DFT results

r2SCAN on HSE06 geometries run on rutile TiO2 [P42/mnm], F on O's site, charge 0, spin 1/2, about Cs symmetry, nucleus: Ti with 6 O at 1.92 to 2.00 Å, 3.5 Å from the atom with the most spin (remark: hardly checked against measurements for such a metal; the orbital term is left out, and may be large; in a test radical the isotropic part was over 25% off the all-electron value) finished: anisotropic HFCC b(⁴⁷Ti) in A∥ = A_iso + 2b = -0.56 MHz